PBEsol gives Ga3Al2InN6 (P31m) an ε_∞ (isotropic average) of 5.725, a long-wavelength index of refraction (isotropic average) of 2.393 and a Δn (n_e − n_o) of 0.029.
PBEsol gives TiZrO4 (P21/c) an ε_∞ (isotropic average) of 6.450 and a long-wavelength index of refraction (isotropic average) of 2.540. As measured, TiZrO4 (Pbcn) has a refractive index of 2.2 (film, at 500 nm).
PBE gives H2YGaO4 (Pm, monoclinic) an ε_∞ (isotropic average) of 3.866 and a long-wavelength index of refraction (isotropic average) of 1.966.
LDA gives MgV2O6 (C2/m, monoclinic) an ε_∞ (isotropic average) of 5.727 and a long-wavelength index of refraction (isotropic average) of 2.393.
PBE predicts that K2H4PN (Pm, monoclinic) has an ε_∞ (isotropic average) of 2.775 and a long-wavelength index of refraction (isotropic average) of 1.666.
PBEsol gives BPC2 (P2221, orthorhombic) (remark: doubtful) an ε_∞ (isotropic average) of 8.588.
PBEsol predicts that MgZn3SnSiO8 (R3m, rhombohedral) has an ε_∞ (isotropic average) of 4.332, a long-wavelength index of refraction (isotropic average) of 2.081 and a Δn (n_e − n_o) of 0.023.
PBEsol predicts that ZnSiN2 (R-3m) has an ε_∞ (isotropic average) of 6.738, a long-wavelength index of refraction (isotropic average) of 2.596 and a Δn (n_e − n_o) of 0.160. In experiments on ZnSiN2 (Pna21), the refractive index is 2.18 (film, at 676.4 nm, in the basal plane, TM guided mode, assumed to be n_y).
PBEsol predicts that YSc3InN5 (Imm2, orthorhombic) (remark: doubtful) has an ε_∞ (isotropic average) of 10.55 and a long-wavelength index of refraction (isotropic average) of 3.248.
PBEsol predicts that Cs2H4AsPO8 (Pm, monoclinic) has an ε_∞ (isotropic average) of 2.530 and a long-wavelength index of refraction (isotropic average) of 1.591.
PBEsol predicts that In4GaAlN6 (Cm, monoclinic) (remark: doubtful) has an ε_∞ (isotropic average) of 9.104 and a long-wavelength index of refraction (isotropic average) of 3.017.
r2SCAN predicts that InF3 (R-3c, rhombohedral) has an ε_∞ (isotropic average) of 2.225, a long-wavelength index of refraction (isotropic average) of 1.492 and a Δn (n_e − n_o) of 0.016. As measured, it has a refractive index of 1.453 (at 589 nm).
PBE predicts that MgZn5O6 (P-3m1, trigonal) (remark: doubtful) has an ε_∞ (isotropic average) of 5.014 and a long-wavelength index of refraction (isotropic average) of 2.239.
r2SCAN+D3(BJ) predicts that MgCd2ZnTe4 (I-4) has an ε_∞ (isotropic average) of 6.800 and a long-wavelength index of refraction (isotropic average) of 2.608.
PBEsol gives ZrSiO4 (I-4m2, tetragonal) an ε_∞ (isotropic average) of 2.317. Experimentally, ZrSiO4 (zircon, I41/amd) has an electronic permittivity of 3.84 (above 10^12 Hz).
PBEsol gives MgCdHgTe3 (Imm2, orthorhombic) (remark: doubtful) an ε_∞ (isotropic average) of 10.39 and a long-wavelength index of refraction (isotropic average) of 3.223.
PBE predicts that NaCl-type RbH has an ε_∞ (isotropic average) of 2.849, a long-wavelength index of refraction (isotropic average) of 1.688 and a Δn (n_e − n_o) of 0.000.
PBE gives LaYScAlO6 (R3, rhombohedral) an ε_∞ (isotropic average) of 4.644, a long-wavelength index of refraction (isotropic average) of 2.155 and a Δn (n_e − n_o) of -0.097.
r2SCAN predicts that GaAlInB5N8 (Pm, monoclinic) has an ε_∞ (isotropic average) of 5.254 and a long-wavelength index of refraction (isotropic average) of 2.292.
PBEsol gives SrCaOsH6 (F-43m, cubic) an ε_∞ (isotropic average) of 4.595, a long-wavelength index of refraction (isotropic average) of 2.143 and a Δn (n_e − n_o) of 0.000.
PBE predicts that LaScBiAlO6 (R3, rhombohedral) has an ε_∞ (isotropic average) of 5.185, a long-wavelength index of refraction (isotropic average) of 2.277 and a Δn (n_e − n_o) of -0.299.
PBEsol gives ordered Cd0.25Mg0.75Te (Pm, monoclinic) an ε_∞ (isotropic average) of 6.199 and a long-wavelength index of refraction (isotropic average) of 2.490.
PBEsol predicts that MgAs2O6 (C2/m) has an ε_∞ (isotropic average) of 3.533 and a long-wavelength index of refraction (isotropic average) of 1.879.
PBEsol predicts that rock salt BaTe (Fm-3m, cubic) has an ε_∞ (isotropic average) of 6.312, a long-wavelength index of refraction (isotropic average) of 2.512 and a Δn (n_e − n_o) of 0.000. Measurements on BaTe (Fm-3m) find an electronic permittivity of 5.66 (rock-salt) and a refractive index of 2.44 (at 589 nm).